We ran r2SCAN on K2Cu4S3 (C2/m) and found that its density is 4.21 g/cm³, its energy above competing phases is 36 meV/atom and its cohesive energy is 3.57 eV/atom. We ran r2SCAN on Tb5Zn4Tl (P4/mmm) and found that its density is 8.93 g/cm³, its energy above competing phases is 12 meV/atom and its states at Fermi level is 0.81 per eV per atom. We ran r2SCAN on Lu16V15SbO64 (#119) and found that its density is 6.35 g/cm³, its energy above competing phases is 14 meV/atom and its cohesive energy is 6.57 eV/atom. We ran r2SCAN+U on GdWO4Br (P-1) and found that its density is 6.28 g/cm³ and its energy above competing phases is -13 meV/atom. We ran r2SCAN on Ni8ZnSi2 (C2/m) and found that its density is 8.30 g/cm³, its energy above competing phases is 64 meV/atom, its cohesive energy is 4.67 eV/atom and its states at Fermi level is 0.60 per eV per atom. When ZrRhP (#62) is calculated with r2SCAN, the density is 8.15 g/cm³, the energy above competing phases is -187 meV/atom, the cohesive energy is 6.23 eV/atom and the states at Fermi level is 0.08 per eV per atom. We ran r2SCAN+rVV10 on α-PdBi2 and found that its density is 11.56 g/cm³, its energy above competing phases is 8 meV/atom, its cohesive energy is 3.39 eV/atom and its states at Fermi level is 0.36 per eV per atom. As measured, PdBi2 (C2/m) has a density of 11.5 g/cm³ (froodite, synthetic, measured). When LiRhAl2 (#225) is calculated with r2SCAN+rVV10, the density is 5.08 g/cm³, the energy above competing phases is -26 meV/atom, the cohesive energy is 4.46 eV/atom and the states at Fermi level is 0.35 per eV per atom. When Gd3ScMo6O24 (#1) is calculated with r2SCAN, the density is 5.38 g/cm³, the energy above competing phases is 20 meV/atom and the cohesive energy is 6.14 eV/atom. We ran r2SCAN+rVV10 on Sc2CoSn6 (Cmmm) and found that its density is 7.23 g/cm³, its energy above competing phases is 12 meV/atom, its cohesive energy is 4.14 eV/atom and its states at Fermi level is 0.43 per eV per atom. When Na2AgGdBr6 (#5) is calculated with r2SCAN+rVV10, the density is 4.44 g/cm³, the energy above competing phases is 21 meV/atom and the cohesive energy is 3.50 eV/atom. When LaRhBi2 (#129) is calculated with r2SCAN+rVV10, the density is 10.34 g/cm³, the energy above competing phases is 21 meV/atom, the cohesive energy is 4.52 eV/atom and the states at Fermi level is 0.57 per eV per atom.